Computed values

underdense amorphous InGaZnO₄ of density 5.24 g/cm³, Ga atom (bonded to 4 O; 3.98 Å from the defect) at interstitial H (charge +1; as a hydroxyl; nearest metals Ga at 2.4 Å, Ga at 2.5 Å, Zn at 2.9 Å, Zn at 3.1 Å and Ga at 3.2 Å); LAK on r2SCAN geometries (remark: such values missed their lab check; a learned potential made the glass); quadrupole coupling C_Q of ⁷¹Ga: -34.0 MHz